First-principles data

compound & system & method & isotropic ¹¹B hyperfine coupling constant [MHz] & dipolar hyperfine coupling T of ¹¹B (A∥ = a$_{iso}$ + 2T) [MHz] & e²qQ/h for ¹¹B [MHz] & spin density integrated over the atom's Voronoi cell [electrons] \\
\hline
hexagonal BN & complex of a N-site vacancy and Al incorporated on the B sublattice (VN–AlB), at the measured lattice, charge 0, spin 1/2, about C2 symmetry, nucleus: B with 3 N at 1.44 Å, 2.47 Å from the atom with the most spin, mean of 2 alike & DD-PBE0 on HSE06 geometries & 14.3 & 1.72 & 3.75 & 0.012 \\